First-principles data

With r²SCAN+rVV10 with HSE06 band edges, we obtain for the Os(0001)/SnO₂(101) interface a barrier height ΦBn of 0.366 eV.

Calculations on PtTe₂(0001) [P3̄m1] deposited on ScF₃(110) [Pm3̄m] with r²SCAN+rVV10 (remark: this method failed a lab check: work of separation) yield a work of interfacial separation of 0.145 J/m^2.

Calculations on the amorphous ZrO₂–CoTa interface with r²SCAN with HSE06 band edges (remark: a learned potential made the glass; doubtful) yield a barrier height ΦBp of 3.90 eV.

With r²SCAN+rVV10, we obtain for Sc₂S₃(111) [Fddd] deposited on LaCuO₂(112̄0) [R3̄m] a work of interfacial separation of 1.20 J/m^2, a shortest nearest-neighbour distance across the interface of 1.97 angstrom and an interface dipole of 2.13 eV.

Calculations on MnAl₂Si (P6₃/mmc) with r²SCAN yield a lattice mismatch strain with Co(0001) for the best simple match that retains symmetry of 7.4 %.

With r²SCAN, we obtain for a film of ZrSi₂ on Ga₂AsSb(001) an areal energy density of the interface of 0.00214 J/m^2.

With r²SCAN+rVV10 with HSE06 band edges, we obtain for 1L-CdI₂/1L-PtTe₂ (remark: this method failed a lab check: barrier for holes) a VBM of PtTe₂ relative to CdI₂ of 2.16 eV.

With r²SCAN+rVV10, we obtain for Im-3m Ta(110) on I4/mmm Sr2TiO4(001) (remark: this method failed a lab check: work of separation) a work of interfacial separation of 1.77 J/m^2.

Calculations on MoC(101̄0) [P6̄m2] deposited on CaIn₂P₂(0001) [P6₃/mmc] with r²SCAN+rVV10 (remark: this method failed a lab check: work of separation) yield a work of interfacial separation of 2.32 J/m^2.

With a dielectric-dependent hybrid + SOC, we obtain for β-Al₀.₅In₀.₂₅Ga₁.₂₅O₃/β-Al₀.₅In₀.₅GaO₃, strained to β-Al₀.₅In₀.₂₅Ga₁.₂₅O₃ (001) a CBM of β-Al₀.₅In₀.₅GaO₃ relative to β-Al₀.₅In₀.₂₅Ga₁.₂₅O₃ of -0.212 eV, a theoretical bandgap of β-Al₀.₅In₀.₂₅Ga₁.₂₅O₃ of 5.11 eV and a theoretical bandgap of β-Al₀.₅In₀.₅GaO₃ of 4.79 eV.

With r²SCAN+rVV10, we obtain for Ta₂AlC(0001) [P6₃/mmc] deposited on Ba₂CaWO₆(101) [I4/m] (remark: this method failed a lab check: work of separation) a work of interfacial separation of 1.33 J/m^2.

With r²SCAN+rVV10 with HSE06 band edges, we obtain for the Hf₅Te₄(100) [I4/m]/ZrO₂(100) [Pca2₁] interface (remark: this method failed a lab check: a barrier's change between two metals on one substrate) a barrier height ΦBn of 1.16 eV and a barrier height ΦBp of 4.34 eV.

With r²SCAN+rVV10 with HSE06 band edges, we obtain for the Ru₅Si₃(110) [Pbam]/Bi₂Se₃(0001) [R3̄m] interface (remark: this method failed a lab check: a barrier's change between two metals on one substrate) a barrier height ΦBp of 0.682 eV.

Calculations on the Ti₃C₂Cl₂/1L ZrNCl contact with r²SCAN+rVV10 yield an ideal work of separation (unrelaxed) of 0.234 J/m^2, an interfacial spacing of 3.27 angstrom, a work function Φ of the contact of 4.54 eV and a ΔE_vac on adding the sheet of 0.254 eV.

Calculations on Sr₃Ti₂O₇(001) [I4/mmm] deposited on Ge(110) [Fd3̄m], lattice match 2 with r²SCAN+rVV10 yield a work of interfacial separation of 0.707 J/m^2, a shortest nearest-neighbour distance across the interface of 1.85 angstrom and an interface dipole of -3.32 eV.

With r²SCAN+rVV10 with HSE06 band edges, we obtain for the YH₂(111) [Fm3̄m]/La₂O₂S(0001) [P3̄m1] interface (remark: this method failed a lab check: a barrier's change between two metals on one substrate) a barrier height ΦBn of 0.646 eV and a barrier height ΦBp of 3.44 eV.